Simulation summary

| compound | space group | theory | result |
|---|---|---|---|
| CsRbSe | P4/nmm | PBEsol | formation enthalpy -1.1 eV per atom |
| MgCd4S5 | Imm2 | r2SCAN | static dielectric constant 8 |